Computed values

DD-r2SCAN + one-dimensional multiphonon theory with HSE06 coupling run on wurtzite gallium nitride, Mg atom occupying a Ga lattice site paired with a Cd atom occupying a Ga lattice site (MgGa–CdGa), total spin moment of 2 μB in the 0 charge state and 1 μB in the -1 charge state (remark: from an extrapolated curve; near or past the s-wave limit, so it only shows fast capture; such values missed their lab check badly, and real capture can be far faster) finished: direct MPE hole capture cross section at 300 K (initial charge -1) = 2.6e-13 cm²
r2SCAN + one-dimensional multiphonon theory with HSE06 coupling run on w-aluminum nitride, Tc atom occupying an Al lattice site (TcAl), total spin moment of 1 μB in the +1 charge state and 0 μB in the 0 charge state (remark: other routes probably dominate; such values missed their lab check badly, and real capture can be far faster) finished: σ_n (direct multiphonon, 300 K, q = +1) = 1.5e-24 cm²
r2SCAN + one-dimensional multiphonon theory with HSE06 coupling run on monoclinic HfO2 [P21/c], Lu on Hf's site next to a vacancy of O, on the O site with 3 Hf neighbours at a mean 2.08 Å, net spin 0 μB at charge -1 and 1 μB at charge -2 (remark: the pair isn't bound at some charges; one charge would lose its carrier to a band; such values missed their lab check badly, and real capture can be far faster) finished: σ_n (direct multiphonon, 300 K, q = -1) = 4.7e-21 cm²
r2SCAN + one-dimensional multiphonon theory with HSE06 coupling run on diamond cubic silicon [No. 227], substitutional Sb impurity paired with a substitutional C impurity (SbSi–CSi), total spin moment of 1 μB in the 0 charge state and 0 μB in the -1 charge state (remark: one charge would lose its carrier to a band; from an extrapolated curve; other routes probably dominate; such values missed their lab check badly, and real capture can be far faster) finished: direct MPE hole capture cross section at 300 K (initial charge -1) = 9.3e-22 cm²
r2SCAN + one-dimensional multiphonon theory with HSE06 coupling run on α-alumina, Pt atom occupying an Al lattice site (PtAl), total spin moment of 0 μB in the +1 charge state and 1 μB in the 0 charge state (remark: the carrier changes its orbital on the way; from an extrapolated curve; other routes probably dominate; such values missed their lab check badly, and real capture can be far faster) finished: σ_n (direct multiphonon, 300 K, q = +1) = 2.6e-19 cm²